DFT results

At the HSE12s level, monoclinic Hf4NbC2N3(010) surface (Cm) (4.5 Å thin film) shows a computed band-gap energy of 0.00 eV.

According to DFT-HSE06, tetragonal Hf4Rh3Zn(100) surface (I4/mmm) (9.2 Å thin film) has a computed band-gap energy of 0.00 eV.

At the DFT-HSE06 level, orthorhombic Sr2SiO4 (Fddd) shows a computed band-gap energy of 5.66 eV.

At the DFT-HSE06 level, tetragonal CoPd4Al5(101) surface (P4/mmm) (11.6 Å thin film) shows a computed band-gap energy of 0.00 eV.